Computed values

According to optB86b-vdW on r²SCAN geometries, Ni migration by the vacancy mechanism in TiSi2 in Cmcm (on Ti's site, paired with a vacancy of Ti, axes a < c < b) (remark: the same calculation in r2SCAN missed its lab check) has an activation energy of diffusion at a fixed vacancy concentration of 3.54 eV.